Computed values

amorphous indium gallium zinc oxide (In:Ga:Zn = 10:1:1 in atomic ratio) with interstitial hydrogen, 177-atom supercell, sample 2 by HSE06 + transition-state theory with r2SCAN prefactors (remark: a learned potential made the glass; the activation energy is too high, to judge by measurements) → activation energy of the defect's diffusivity (charge +1, 100 to 400 °C) 1.36 eV, log10 of the diffusivity's Arrhenius prefactor in cm²/s (charge +1, 100 to 400 °C) -1.2
H at an interstitial site in amorphous In-Ti oxide (In:Ti = 5:1 at. ratio), mean of the samples by HSE06 + transition-state theory with r2SCAN prefactors (remark: a learned potential made the glass; the activation energy is too high, to judge by measurements on In-Ga-Zn oxides) → activation energy of the defect's diffusivity (charge +1, 100 to 400 °C) 1.29 eV
H at an interstitial site in amorphous In-Sn oxide (In:Sn = 9:1 at. ratio), 153-atom supercell, sample 1 by HSE06 (relaxed in HSE06) + transition-state theory with r2SCAN prefactors (remark: a learned potential made the glass; the activation energy is too high, to judge by measurements on In-Ga-Zn oxides) → activation energy of the defect's diffusivity (charge +1, 100 to 400 °C) 1.31 eV, log10 of the diffusivity's Arrhenius prefactor in cm²/s (charge +1, 100 to 400 °C) -0.2